A sheet of TaO2I (Cmcm) (2 layers) was studied in HSE06+D3, where its computed band gap equals 1.6 eV.
Within MS-B86bl, the Ru-Pt compound RuPt₃ (P4/mmm, #123) is found to have an average Fermi velocity of 4.186 10⁵ m/s.